Calculated properties

PdF4, (100) film, about 12 Å thick, with Cl for the outermost F / DFT (r2SCAN) / VBM depth below vacuum: 8.26 eV
YAlGeO5 in Pbam, N substituting for O (next to 2 Ge), 1 in 20 / r²SCAN+D3(BJ) / substitution energy: 5.32 eV
Ba3FeSb2O6 in P-3m1 / DFT-PBEsol (remark: not the ground state; without LO-TO splitting) / maximum zone-center phonon frequency (no LO-TO splitting): 512 cm-1
CoMn in No. 221 / DFT-PBEsol / calculated energy band gap: 0.00 eV